Computed values

* Ti₃TaNi₂ intermetallic in Fmm2: r2SCAN ρ 8.267 g/cm³, nearest-neighbor distance averaged over all atoms 2.530 Å, lattice parameter a 4.878 Å, lattice constant b 8.803 Å, lattice constant c 8.270 Å, mean distance d_avg of the 15 nearest atoms from the Ti site 2.938 Å